Formula & System & Theory & Remark & Arrhenius activation energy of molecular desorption (250 °C) [eV] & Log10 of the rate constant of molecular desorption in s⁻¹ (150 °C) & Log10 of the rate constant of molecular desorption in s⁻¹ (250 °C) & Log10 of the rate constant of molecular desorption in s⁻¹ (350 °C) \\
\hline
native oxide of molybdenum, modeled as amorphous MoO3 with 4.1 OH per nm² & tetrakis(dimethylamido)hafnium adsorbed on a full inhibitor layer of butylphosphonic acid (bound by BuPO3H2 + OH* → PC4H10O3* + H2O; 3.4 per nm²), supercell area of 1.46 nm² & transition-state theory on HSE06-D3(BJ)//r2SCAN+rVV10 & not checked against measurements; its electronic state is in doubt; one patch of a glass that a learned potential made; with estimated vibrations & 1.02 & 8.3 & 10.6 & 12.2 \\